Task: estimate the HSE06 ΔSCF on r2SCAN+rVV10 geometries result for a surface O atom (bonded to 2 Hf, and to Si of the adsorbate; 0.2 Å above the adsorbate-free surface's top heavy atom) beside the adsorbed product of the step SiCl4 → SiCl3* + Cl* on clean monoclinic HfO₂(-111) slab (surface concentration Γ = 0.76 nm⁻²) (remark: its lab check passed, but had no case like this; the product may have lower forms).
Answer: O 1s binding energy (referenced to the vacuum level of the adsorbate-free surface, calibrated to one measured line) 536.93 eV and ΔEB(O 1s) relative to the substrate line 1.45 eV